Computed values

Task: estimate the HSE result for Mg4GeTeSe4 [#87].
Answer: computed Eg^dir 1.411 eV

Task: estimate the PET-OMat-S (machine-learned potential) result for ordered Sn0.8Ge0.2S0.8Se0.2 [#160].
Answer: C44 25.95 GPa, ν_VRH 0.281, aggregate compressional wave velocity VP 3.465 km s⁻¹, polycrystalline transverse sound velocity 1.913 km s⁻¹ and Debye temperature ΘD from the average sound velocity 216.8 K

Q: What does GGA-PBEsol give for TiW4 [Fmmm]?
A: The calculated density is 16.58 g/cm³, the mean nearest-neighbour (NN) spacing is 2.722 Å, the a-axis lattice constant is 3.145 Å, the b-axis lattice constant is 4.478 Å, the cell length c is 22.29 Å and the average distance from the W site to its first coordination shell is 2.846 Å.

Task: estimate the HSE result for NiMoSb2 [P63/mmc].
Answer: average volume per atom 18.2 Å³/atom

Q: What does r²SCAN give for ordered MnFe2Si0.5Ge0.5 [#123] (remark: doubtful: it relaxed to a cell whose proportions differ from the given one's by over 8%)?
A: The formation energy per atom is -0.04 eV/atom.

Task: estimate the MACE-MPA-0 (machine-learned potential) result for Al3Co4V [#123].
Answer: wavenumber of the lowest-lying optical phonon at the Brillouin zone centre (negative if imaginary) 104.5 1/cm

Q: What does GGA-PBEsol give for Ni2Nb [#139]?
A: The B0 is 222 GPa.

Task: estimate the HSE result for SnNd2LaO [#123].
Answer: density of states N(E) averaged over approximately EF ± 0.2 eV 0.687 states/eV per atom, spin polarization P close to the Fermi level 35.46 % and maximum spin magnetic moment on a single atom 3.123 μB